DFT results

- HfTaNb$_4$B$_8$ in C2/m, monoclinic: PBEsol density of states within about 0.4 eV of the Fermi level 0.247 states/eV per atom, energy of mixing from HfNb2B4 and TaNb2B4 in the Immm structure -2.568 meV/atom
- TaPt, (110)-oriented slab, ~9 Å thick ({11-22} of the parent hexagonal lattice), outermost Pt replaced by Pd: HSE12 density of states within about 0.2 eV of the Fermi level 0.441 states/eV per atom